| crystal | symmetry | method | remark | energy of mixing from TiNbN2 and TiNbC2 in the P4/mmm structure [meV/atom] |
|---|---|---|---|---|
| TiNbCN | I-4m2 | r2SCAN meta-GGA | doubtful: it includes the strain energy of another functional's geometry | -40.80 |